When C7H8N4Te (P21) is calculated with rev-vdW-DF2, the calculated lowest direct band-gap energy E_dir is 1.516 eV.
We ran DFT-r2SCAN on Mg2HfGeO6 (R3) and found that its calculated lowest direct band-gap energy E_dir is 4.839 eV.
When C3H5N3O8 (Cmc21) (-1.5% biaxial strain in the (001) plane) is calculated with HSE06+D3(BJ), the calculated lowest direct band-gap energy E_dir is 5.612 eV.
When LiHg2AlSe4 (I-4) is calculated with AM05, the calculated lowest direct band-gap energy E_dir is 0.936 eV.